La6Ge2SiTe3 (C2/m) by r2SCAN+rVV10 → Bader volume averaged over La sites 24.3 Å³, Bader volume averaged over Ge sites 37.9 Å³, Bader volume averaged over Si sites 37.8 Å³, Bader volume averaged over Te sites 43.6 Å³
monoclinic Ag3VO4 by r2SCAN meta-GGA → Bader volume averaged over Ag sites 18.3 Å³, Bader volume averaged over V sites 7.4 Å³, Bader volume averaged over O sites 13.3 Å³
Li2NiCoF6 (R3) by r2SCAN+U → Bader volume averaged over Li sites 2.9 Å³, Bader volume averaged over Ni sites 8.8 Å³, Bader volume averaged over Co sites 9.2 Å³, Bader volume averaged over F sites 13.0 Å³
Cs8As2Se (Immm) by r2SCAN+rVV10 → Bader volume averaged over Cs sites 39.0 Å³, Bader volume averaged over As sites 53.5 Å³, Bader volume averaged over Se sites 49.4 Å³
Ba2GeSbSe5 (Cmc2_1) by r2SCAN+rVV10 → Bader volume averaged over Ba sites 27.0 Å³, Bader volume averaged over Ge sites 17.9 Å³, Bader volume averaged over Sb sites 24.0 Å³, Bader volume averaged over Se sites 33.9 Å³
Sc4Pt2CuZn (R-3m) by r2SCAN meta-GGA → Bader volume averaged over Sc sites 10.8 Å³, Bader volume averaged over Pt sites 29.4 Å³, Bader volume averaged over Cu sites 19.4 Å³, Bader volume averaged over Zn sites 19.5 Å³
C18H18N2O6 (P-1) by r2SCAN+rVV10 → Bader volume averaged over C sites 9.1 Å³, Bader volume averaged over H sites 5.2 Å³, Bader volume averaged over O sites 17.8 Å³, Bader volume averaged over N sites 14.6 Å³
YSc5Ni2 (Cmcm) by r2SCAN meta-GGA → Bader volume averaged over Y sites 20.1 Å³, Bader volume averaged over Sc sites 18.8 Å³, Bader volume averaged over Ni sites 30.5 Å³
Sr4Pt2Bi5 (P2/m) by r2SCAN+rVV10 → Bader volume averaged over Sr sites 20.3 Å³, Bader volume averaged over Pt sites 30.6 Å³, Bader volume averaged over Bi sites 39.7 Å³
Gd3Si2O6Cl5 (C2/m) by r2SCAN meta-GGA → Bader volume averaged over Gd sites 15.5 Å³, Bader volume averaged over Si sites 2.7 Å³, Bader volume averaged over O sites 16.2 Å³, Bader volume averaged over Cl sites 32.7 Å³
Tl2Cr2TeS6 (C2/m) by r2SCAN meta-GGA → Bader volume averaged over Tl sites 30.2 Å³, Bader volume averaged over Cr sites 10.0 Å³, Bader volume averaged over Te sites 18.9 Å³, Bader volume averaged over S sites 25.8 Å³
AlPSe4 (P-42c) by r2SCAN+rVV10 → Bader volume averaged over Al sites 6.2 Å³, Bader volume averaged over P sites 15.1 Å³, Bader volume averaged over Se sites 36.0 Å³
Sc3Ni2Ag (P4/mmm) by r2SCAN meta-GGA → Bader volume averaged over Sc sites 11.3 Å³, Bader volume averaged over Ni sites 21.3 Å³, Bader volume averaged over Ag sites 25.5 Å³
Zr5S4 (I4/m) by r2SCAN meta-GGA → Bader volume averaged over Zr sites 15.9 Å³, Bader volume averaged over S sites 26.1 Å³
Mn3Fe(PO4)6 (R3) by r2SCAN+U → Bader volume averaged over Mn sites 6.5 Å³, Bader volume averaged over Fe sites 6.7 Å³, Bader volume averaged over P sites 2.8 Å³, Bader volume averaged over O sites 14.7 Å³
Sc2Rh3Si5 (C2/c) by r2SCAN meta-GGA → Bader volume averaged over Sc sites 11.3 Å³, Bader volume averaged over Rh sites 20.2 Å³, Bader volume averaged over Si sites 14.1 Å³